Calculated properties

monoclinic zirconium(IV) oxide (P2$_1$/c), Nb incorporated on the Zr sublattice adjacent to Cl incorporated on the O sublattice, charge -1, spin 1/2, on the O site with 3 Zr at a mean 2.09 Å, about C1 symmetry, nucleus: Zr with 6 O at 2.03 to 2.26 Å and 1 Cl at 2.61 Å, 3.62 Å from the atom with the most spin / DFT-HSE06 (remark: hardly checked against measurements for such a metal; the isotropic part is numerically unsure by about 3 MHz; the isotropic part lacks core polarization) / ⁹¹Zr Fermi contact term A$_{iso}$: -11.3 MHz